DFT-r2SCAN predicts that GaAl7O12 in R-3 has a Frohlich coupling (hole) of 6.4 and a Frohlich coupling (electron) of 1.7. DFT-r2SCAN gives BaSi6ON8 in Imm2 a Frohlich coupling (hole) of 4.5 and a Frohlich coupling (electron) of 3.0. DFT-r2SCAN gives β-CaB4O7 a Frohlich coupling (hole) of 7.4 and a Frohlich coupling (electron) of 5.1. DFT-r2SCAN predicts that Ga3AlSb4 in P-43m has a Frohlich coupling (hole) of 0.067 and a Frohlich coupling (electron) of 0.046. DFT-r2SCAN predicts that CaC2-type BaO2 has a Frohlich coupling (hole) of 7.5 and a Frohlich coupling (electron) of 3.2. DFT-r2SCAN predicts that 2H-YCuO2 in P6_3/mmc has a Frohlich coupling (hole) of 4.0 and a Frohlich coupling (electron) of 1.7. DFT-r2SCAN gives double perovskite Ba2InTaO6 a Frohlich coupling (hole) of 4.1 and a Frohlich coupling (electron) of 5.0. DFT-r2SCAN predicts that BaCu2O2 in I4_1/amd has a Frohlich coupling (hole) of 3.6 and a Frohlich coupling (electron) of 1.7. DFT-r2SCAN predicts that RhSbSe in P2_13 has a Frohlich coupling (hole) of 0.15 and a Frohlich coupling (electron) of 0.40. DFT-r2SCAN gives Cd4TeSe3 in P-43m a Frohlich coupling (hole) of 0.90 and a Frohlich coupling (electron) of 0.35. DFT-r2SCAN predicts that AgAlSi3O8 in P-1 has a Frohlich coupling (hole) of 17 and a Frohlich coupling (electron) of 3.0. DFT-r2SCAN predicts that corundum-type Ga2O3 has a Frohlich coupling (hole) of 3.4 and a Frohlich coupling (electron) of 1.2.